First-principles data

Task: estimate the RPBE on rescaled r2SCAN geometries result for He trapped at a vacancy of V in VSi2 (P6222) (He next to 10 Si and 4 V) (remark: not checked against measurements).
Answer: ZPE-uncorrected E_bind(He_i–vacancy) with attraction taken as positive 3.64 eV and He–vacancy binding energy (relative to interstitial He, positive for attraction, with r2SCAN ZPE correction) 3.65 eV